DFT results

[PBEsol] ZrCu [No. 221]: mean atomic volume = 16.8 Å3/atom
[r2SCAN] cubic germanium(II) selenide: VRH shear modulus G = 49.75 GPa, E_VRH = 118.5 GPa, C11 = 176.4 GPa, C12 = 7.51 GPa, C44 = 34.39 GPa, Poisson's ratio from the Hill-averaged bulk and shear moduli = 0.191
[PBE] molybdenum monophosphide [No. 225]: near-Fermi-level density of states (DOS, window half-width ≈ 0.2 eV) = 1.266 states/eV per atom, energy relative to the WC-type phase = 672.9 meV/atom
[PBEsol] CaSc2Sn2 [No. 99], at 6 gigapascals: volume change = -14.36 %
[LDA] HfSiC2 [Pm] (remark: doubtful: the gap is so narrow that the bands may be inverted): hole eff. mass (directional harmonic avg.) = 2.282 m_e
[PBEsol] PdNi2 [No. 15], +1.6% equibiaxial strain in (010): near-Fermi-level density of states (DOS, window half-width ≈ 0.2 eV) = 1.640 states/eV per atom, spin polarization near the Fermi level = -81.15 %, largest atomic spin magnetic moment = 0.793 μB, E_strain = 6.844 meV/atom, mean in-plane stress (negative in compression) = 5.951 GPa
[LDA] Ga2AlN3 [No. 71], -1% uniaxial strain parallel to [100]: mean atomic volume = 8.8 Å3/atom
[PBE] PbSnC2 [No. 156]: mean atomic volume = 17.6 Å3/atom